Simulation summary

Fr2TbAgBr6 in Fm-3m; r2SCAN+rVV10; mean electron effective mass: 0.30 electron masses
MnC12N4H8Se2Cl2 in P-1; r2SCAN+rVV10; elastic constant (C11): 32.4 GPa; elastic constant (C12): 9.1 GPa; elastic constant (C13): 8.3 GPa; elastic constant (C22): 30.9 GPa; elastic constant (C23): 14.2 GPa; elastic constant (C33): 41.7 GPa
Zr2FeP in P2_1/m; DFT (r2SCAN); calculated band gap: 0.00 eV
Sr2CaPt7Al2 in R-3m; DFT (r2SCAN); calculated band gap with spin-orbit coupling: 0.00 eV